Simulation summary

Compound & System & Theory & Remark & Result \\
\hline
bare amorphous Al2O3 & surface Al atom (bonded to 3 O, and to C of the adsorbate; level with the adsorbate-free surface's top heavy atom) beside reacted SiMe3(NMe2) (split into C4H12NSi (on Al and O) and CH3 (on Al)), coverage 0.90 per nm² & PBEsol ΔSCF on r2SCAN+rVV10 geometries & its lab check passed, but had no case like this; one small patch, and a learned potential made the glass; its calibration, in a metal, may not carry over; other products may be lower & BE(Al 2p3/2) relative to E_vac of the surface prior to adsorption (single-line experimental calibration) 78.83 eV \\
clean Al(111) & surface Al atom (bonded to 9 Al, and to Ga of the adsorbate; 0.1 Å above the adsorbate-free surface's top heavy atom; one of 3 alike) beside reacted GaEt3 (split into C4H10Ga (on Al) and C2H5 (on Al)), surface concentration Γ = 0.91 nm⁻² & PBEsol ΔSCF on r2SCAN+rVV10 geometries & its lab check passed, but had no case like this; other products may be lower & Al 2p3/2 core-level binding energy relative to EF (calibrated against one experimental peak) 72.63 eV; Al 2p3/2 CLS relative to the substrate component -0.02 eV \\